Simulation summary

At the r2SCAN+rVV10 with HSE06 band edges level, CdGeAs$_2$(100) (I$\bar{4}$2d) with a ZnO(10$\bar{1}$0) (P6$_3$mc) overlayer shows a valence offset (film less substrate) of -2.12 eV and a conduction offset (film less substrate) of -0.06 eV.

According to r2SCAN+rVV10 with HSE06 band edges, P-4m2 AlInAs2(100) [zincblende (110)] on P-4m2 AlGaAs2(100) [zincblende (110)] (remark: not checked against measurements) has a valence offset (film less substrate) of 0.15 eV and a conduction offset (film less substrate) of -0.21 eV.

According to r2SCAN+rVV10 with HSE06 band edges, P-1 In4Sn3O12(001) on Cmce LaOS(111) has a valence offset (film less substrate) of -2.64 eV and a conduction offset (film less substrate) of -2.37 eV.

At the r2SCAN+rVV10 with HSE06 band edges level, Pmc21 AlInN2(110) [wurtzite (10-10)] on Fmmm Rb2P3(111) shows a valence offset (film less substrate) of -1.63 eV and a conduction offset (film less substrate) of -0.48 eV.